Calculated properties

According to RPBE, interstitial N at the Σ5 (310)[001] symmetric tilt grain boundary in fcc Cu (one N atom per 0.20 nm² of boundary, pulled along its normal at 0 K with the lateral lattice held, 40-site bicrystal 3.6 Å across at its narrowest with boundaries 12 Å apart) (remark: not checked against measurements) has a change in the ideal tensile strength from the clean boundary's of -26.4 %.